First-principles data

According to r²SCANh, Ca2NiPtP2 in Pmc21 has a calculated band gap of 0.2 eV.
At the r2SCAN level, beryllium at an interstitial site in Hf2B3 in Cmcm shows a Be-induced change in net cell magnetic moment (one atom added) of 0.00 Bohr magnetons.
According to r2SCAN, PrThCo4 in R3m (elements: metals) has a formation energy of the most stable exchange antisite pair of -0.17 eV.
At the r²SCAN+rVV10 level, PbZrO3(031) in Amm2 shows a specific surface energy of 1.3 J/m².
According to r²SCAN+rVV10, the (100) surface of half-Heusler MgPdSb in F-43m has a specific surface energy of 1.2 J/m².
At the r2SCAN level, Pd4GaSi in Pmc21 shows a V/N of 14 Å^3/atom.
At the r²SCAN+rVV10 level, CaZrNi2As2 in P63/mmc shows an E_form of -1.0 eV per atom.
At the HSEsol level, La16Mo7TeO48 in Cm shows a calculated band gap including spin-orbit coupling of 4.45 eV, a density ρ of 5.58 g/cm³ and a signed distance to the hull of all other phases (positive above) of 96 meV per atom.
According to r²SCAN+rVV10, a neutral Te vacancy in ZnBeTe2 in P-4m2 has a change in net magnetic moment per vacancy of 0.00 Bohr magnetons.
According to r2SCAN, V3Mn2Ru in P4/mmm (non-spin-polarized) has a density ρ of 8.26 g/cm³, an E_coh of 4.67 eV per atom and an electronic density of states at the Fermi level N(EF) of 0.707 per eV per atom.
According to r2SCAN, Ti3Tc2Al in P4/mmm has an E_form of -0.6 eV per atom.
According to PBEsol, LaNi5Ge3 in Cmcm has a net magnetization of 0.0 μB/atom.
According to r²SCAN+rVV10, BiInO2 in Imma has a ⟨γ⟩_Wulff of 0.44 J/m², a fraction of the Wulff shape covered by the predominant {hkl} family of 35 %, a flatness of the minimum-surface-energy crystal shape of 1.56, an elongation of the Wulff shape of 1.44, a sphericity Ψ of the equilibrium particle shape of 0.86 and a ΔEf (5 nm particle) of -1.077 eV per atom.
At the r²SCAN+rVV10 level, K6CdBr8 in Fm-3m shows an E_form of -1.8 eV per atom.
According to r²SCAN+rVV10, Li4Mg(01-15) in R-3m has a specific surface energy of 0.6 J/m².
According to r2SCAN, BaTeO3 in P21/m has an elongation of the Wulff shape of 1.08, a flatness of the minimum-surface-energy crystal shape of 1.596, a fraction of the Wulff shape covered by the predominant {hkl} family of 45 %, a ⟨γ⟩_Wulff of 0.28 J/m², a ΔEf (5 nm particle) of -2.049 eV per atom and a sphericity Ψ of the equilibrium particle shape of 0.81.
According to r2SCAN, a neutral vacant selenium site in Ho2GaSe in Cmcm (Se-rich chemical potentials) has an energy of formation of 4.8 eV.
According to r2SCAN, ThSbTe in P4/nmm has a density ρ of 8.80 g/cm³, a signed distance to the hull of all other phases (positive above) of -45 meV per atom, an E_coh of 4.80 eV per atom and an electronic density of states at the Fermi level N(EF) of 0.40 per eV per atom.
At the r2SCAN level, La3Au4 in R-3 shows a V/N of 26 Å^3/atom.
According to the study of adsorption in HSE06+D4 (starting from r²SCAN's structures), stannite Cu2CdSnS4(001) (slab: large) has an energy change on sulfur adsorption using the HSE06 hybrid functional with Grimme's D4 dispersion of 1.14 eV.
At the r2SCAN level, FeCo5Ge3 in P63/mcm shows a root-mean-square band velocity at EF of 2.26 10⁵ m/s.
According to r²SCAN+rVV10, Lu3Pd4Si4 in Immm (non-spin-polarized) has a V/N of 17 Å^3/atom.
At the r2SCAN level, a neutral vacant molybdenum site in Mo5AlGe2 in I4/mcm shows a change in net magnetic moment per vacancy of 0.00 Bohr magnetons.
At the r2SCAN level, the (310) surface of K3O(NO2) in I4cm shows a specific surface energy of 0.3 J/m².
According to r2SCAN, HfCoGa(11-21) in P-62m has a ΔE_H* (r2SCAN) of -1.11 eV, a DFT-r2SCAN CH3 adsorption energy of -0.37 eV and an atomic hydrogen adsorption energy minus CH3 adsorption energy from the r²SCAN meta-GGA of -0.73 eV.
At the r²SCAN+U level, WMoO4 in Cmmm shows a V/N of 12 Å^3/atom.
At the r2SCAN level, Y3MgN(310) in Pm-3m shows a specific surface energy of 1.3 J/m².
According to r²SCAN+rVV10, KBa8Ag7Te8F8(102) in I-4m2 (remark: may be polar) has a specific surface energy of 0.5 J/m².
According to r2SCAN, Mg6NiO8 in Cmmm has a density ρ of 3.85 g/cm³, a signed distance to the hull of all other phases (positive above) of 78 meV per atom and an E_coh of 5.04 eV per atom.
According to r2SCAN, Pt5CdP(001) in P4/mmm has a ΔE_O* (r2SCAN) of 0.137 eV, a DFT-r2SCAN OOH adsorption energy of 3.03 eV and an atomic oxygen adsorption energy minus OOH adsorption energy from the r²SCAN meta-GGA of -2.90 eV.
At the r²SCAN+rVV10 level, BeZnGe2As4 in I-4 shows a bulk modulus of 76 GPa.
At the r²SCAN+rVV10 level, CdAs2 in Pna21 shows a shear modulus of 22 GPa and a Young's modulus E of 58 GPa.